Simulation summary

We ran PBEsol on r2SCAN geometries on interstitial Ga (Ga_{i}) diffusion in Ti3SiC2 (space group P63/mmc) (remark: not checked against measurements) and found that its migration barrier within the (001) plane is 0.22 eV, its upper bound on the 3D migration barrier is 8.74 eV and its dissolution energy of Ga at the rate-limiting saddle point (reference: bulk gallium) is 1.32 eV.

When interstitial Zn (Zn_{i}) diffusion in MoN (space group Pnma) (cell edges ordered b < c < a) is calculated with PBEsol on r2SCAN geometries (remark: not checked against measurements; the perfect host can distort, which makes this less sure), the diffusion barrier along [010] is 1.91 eV, the migration barrier within the (100) plane is 1.97 eV, the barrier to long-range 3D migration is 3.15 eV and the dissolution energy of Zn at the rate-limiting saddle point (reference: bulk zinc) is 9.11 eV.

We ran DFT (r2SCAN) on Pt migration by the interstitial mechanism in TaB2 (space group P6/mmm) (remark: not checked against measurements; the ideal crystal is unstable in this method) and found that its migration barrier within the (001) plane is 4.61 eV, its upper bound on the 3D migration barrier is 5.23 eV, its dissolution energy of Pt at the rate-limiting saddle point (reference: bulk platinum) is 11.08 eV, its energy of the true interstitial relative to the lowest-energy configuration, in which it occupies a host site is 5.07 eV and its direct interstitial hopping barrier (no intermediate substitutional configuration) is 0.08 eV.

When vanadium diffusion by exchange with a vacancy in Os (space group P63/mmc) (Os-site substitutional–vacancy pair, vacancy also on the Os site) is calculated with PBEsol on r2SCAN geometries (remark: not checked against measurements), the migration barrier within the (001) plane is 3.14 eV, the upper bound on the 3D migration barrier is 3.19 eV, the energy of the highest solute–vacancy exchange transition state above the lowest-energy solute–vacancy pair is 1.69 eV and the solute–vacancy binding enthalpy at 0 K (positive when the pair is bound) is -0.03 eV.

We ran DFT (PBEsol) on diffusion of the interstitial O along the coincidence interface of RuAl(110) with Ti(0001) (10:18 coincidence cell, rotation angle 5.3°, Ti strained by -2.2% and -4.2%) (remark: the same calculation in r2SCAN missed its lab check; an idealized interface; the defect probably lies lower away from the interface) and found that its migration energy barrier in the [001] direction is 1.24 eV, its migration energy barrier in the [1-10] direction is 1.24 eV, its lowest-direction migration energy relative to bulk is -0.14 eV and its migration barrier in the easiest direction minus the bulk's, plus the segregation energy is -3.22 eV.

We ran DFT (r2SCAN) on Sc diffusion by exchange with a vacancy in NbB2 (space group P6/mmm) (Nb-site substitutional–vacancy pair, vacancy also on the Nb site) (remark: not checked against measurements; the ideal crystal is unstable in this method; activation energies built on it missed their lab check) and found that its migration barrier within the (001) plane is 6.15 eV, its upper bound on the 3D migration barrier is 8.80 eV and its energy of the highest solute–vacancy exchange transition state above the lowest-energy solute–vacancy pair is 5.31 eV.

When Ca diffusion by exchange with a vacancy in TaN (space group P-62m) (Ta-site substitutional–vacancy pair, vacancy also on the Ta site) is calculated with PBEsol on r2SCAN geometries (remark: not checked against measurements; activation energies built on it missed their lab check), the migration barrier within the (001) plane is 3.86 eV, the upper bound on the 3D migration barrier is 4.21 eV and the energy of the highest solute–vacancy exchange transition state above the lowest-energy solute–vacancy pair is 1.60 eV.

When diffusion of the interstitial B along the Σ5 (210)[001] symmetric tilt grain boundary in L12 Al3Sc is calculated with DFT (PBEsol) (remark: not checked against measurements), the migration energy barrier in the [001] direction is 0.75 eV, the migration energy barrier in the [1-20] direction is 1.26 eV, the lowest-direction migration energy relative to bulk is -0.89 eV and the migration barrier in the easiest direction minus the bulk's, plus the segregation energy is -1.85 eV.

When Cd migration by the vacancy mechanism in Ni2Al3 (space group P-3m1) (starting from Cd on Ni's site and a vacancy of Ni, whose lowest pair has Cd moved to Al's site) is calculated with optB86b-vdW on r2SCAN geometries (remark: not checked against measurements; an upper bound; activation energies built on it missed their lab check), the migration barrier within the (001) plane is 2.36 eV, the upper bound on the 3D migration barrier is 2.72 eV and the energy of the highest solute–vacancy exchange transition state above the lowest-energy solute–vacancy pair is 1.96 eV.

When diffusion of the pair of substitutional Cu and a vacancy on Si sites along the (011) twin boundary in MnP-type NiSi is calculated with RPBE (remark: not checked against measurements), the migration energy barrier in the [01-1] direction is 1.27 eV.

When Cr migration by the vacancy mechanism in Ni3Si (space group Pm-3m) (on Ni's site, paired with a vacancy of Ni) is calculated with DFT (r2SCAN) (remark: not checked against measurements; an upper bound; activation energies built on it missed their lab check), the barrier to long-range 3D migration is 1.05 eV and the energy of the highest solute–vacancy exchange transition state above the lowest-energy solute–vacancy pair is 0.79 eV.

When diffusion of the pair of substitutional Cu and a vacancy on Ni sites along the Σ3 (111)[1-10] symmetric tilt grain boundary in CsCl-type NiAl is calculated with DFT (r2SCAN) (remark: not checked against measurements; a lower path may exist), the migration energy barrier in the [1-10] direction is 2.59 eV, the migration energy barrier in the [11-2] direction is 2.59 eV, the lowest-direction migration energy relative to bulk is -0.23 eV and the migration barrier in the easiest direction minus the bulk's, plus the segregation energy is -0.65 eV.